DFT results

r2SCAN+rVV10 predicts that vacancy-compensated Ba-doped Pca2₁ Hf0.5Zr0.5O2, Ba on 3.12% of cation sites and vacancies on 1.56% of O sites (ε_xx = ε_yy = +3% referred to the polar phase's (111) plane, this phase's own lowest-energy orientation, one SQS realization, Zr16Hf15BaO63) has an average Bader charge of Ba of 1.54 e, an average Bader charge of Hf of 2.73 e, an average Bader charge of Zr of 2.68 e and an average Bader charge of O of -1.36 e.